Formula, Symmetry, System, Method, Remark, Result, experimental value
Nb2Cr3Al, "R-3m, no. 166", "V_Nb^{0}, calculated in a cell of 24 atoms", GGA-PBEsol, -, DOS near EF (about ±0.4 eV) 0.812 states/eV per atom, -
Al2Se3, "Cm, no. 8", -, PBE0-1/3, -, calculated E_gap 3.7 eV, "Al2Se3 (wurtzite, P63mc): band gap = 3.1 eV (298 K)"
In2GeS, I-42d, "(110) surface, 6.3 Å film", GGA-PBEsol, -, γ_surf 0.5 J/m2, -
FrCs3H4O4, "P1, no. 1", -, GGA-PBEsol, -, aggregate shear-wave velocity VS 1.450 km/s; Debye temperature ΘD from the average sound velocity 184.5 K, -
ZrSi2, "P2_1/m, no. 11", -, rSCAN, -, DOS near EF (about ±0.4 eV) 0.269 states/eV per atom, -
GeSi15, Pmm2, "neutral Si vacancy (site 10 of 11), 32-atom cell, Ge-rich", SevenNet-l3i5 (machine-learned potential), -, formation energy 2.4 eV, -
AgGaTe2, R3m, "neutral Te-on-Ga antisite, 28-atom cell", r²SCAN, -, mean radial displacement of the defect's first coordination shell (positive outward) 0.315 Å; displacement d_max of the most displaced host atom 0.621 Å, -
Pb2Sn8Se5Te5, P1, "neutral Te vacancy (site 3 of 5), 40-atom cell", r²SCAN, -, calculated largest spacing between adjacent energy levels near the Fermi level 0.254 eV; calculated energy gap between occupied and unoccupied states 0.254 eV, -
(010)-oriented Pd2Sn surface, "Pnma, no. 62", 8.7 Å thick layer, r2SCAN-L, -, DOS near EF (about ±0.2 eV) 0.519 states/eV per atom, -
Tl2Se3, "C2/c, no. 15", -, GAM, doubtful: it includes the strain energy of another functional's geometry, enthalpy of formation -0.1 eV per atom, -
Pt3Sn, "P6_3/mmc, no. 194", -, MS-PBEl, -, calculated E_gap 0.0 eV, -
Hf2Mn3Fe, -, "(10-10)-cut slab, thickness ≈ 12 Å, indices referred to the ordered cell, Ti substituted for the outermost Mn", BLYP, -, total magnetic moment per atom 0.4 Bohr magnetons per atom, -
(010)-oriented Mn2TiSe4 surface, "Cm, no. 8", 3.5 Å thick layer, GGA-PBEsol, -, electron affinity (EA) 5.1 eV, -
(11-20)-oriented hexagonal FeNiGe surface, -, 8.0 Å thick layer, optB88-vdW, not the ground state; doubtful: it includes the strain energy of another functional's geometry, γ_surf 1.5 J/m2, -
Au5Sn, R32, "Fe substituting for Au (next to 9 Au and 3 Sn), 1 in 20", HSE12, -, DOS near EF (about ±0.4 eV) 0.199 states/eV per atom; spin polarisation of the electronic states near the Fermi level -11.05 %; total spin moment per cell 3.95 μ_B; largest single-site spin moment (m_max) 3.724 μ_B, -
CdSb6S8I4, P-1, "neutral Cd-on-I antisite (3-fold site), 38-atom cell, from the pure elements", r²SCAN, -, formation energy 2.3 eV, -
ordered Cs0.5Rb0.5CaH3, "Fm-3m, no. 225", -, GGA-PBEsol, -, volume per atom 18 Å³/atom, -
V3PdCu, "I4mm, no. 107", "Cu_Pd^{0}, 25-site supercell, all Δμ = 0 relative to the elemental phases", r²SCAN, -, formation energy 0.7 eV, -
Sr3Au3Al2, "P2_1/m, no. 11", "Ag_Au (8-fold site), 1-in-12 replacement", MS-PBEl, -, DOS near EF (about ±0.4 eV) 0.575 states/eV per atom, -
MoNiP, Pnma, "Cr substituting for Mo, 1 in 8", vdW-DF-cx, doubtful: it includes the strain energy of another functional's geometry, substitutional energy 0.2 eV, -
MoReS3Se, "P2/m, no. 10", "isolated sheet, 1-layer", r2SCAN+D3(BJ), -, calculated E_gap 0.0 eV, -
(001)-oriented NbRuP surface, "Pnma, no. 62", 3.6 Å thick layer, r²SCAN, -, mean NN distance 2.373 Å; z_max − z_min of the slab's atomic positions 1.998 Å; separation of the closest pair of atoms 2.266 Å, -
Ru2IrSi3, "P4/mmm, no. 123", "V_Ir^{0}, calculated in a cell of 24 atoms", LDA, -, DOS near EF (about ±0.4 eV) 0.278 states/eV per atom, -
NaAg4Cl5, I4/mmm, -, PET-MAD-S 1.6+D3(BJ) (machine-learned potential), without LO-TO splitting, top zone-centre optical mode 208 cm-1, -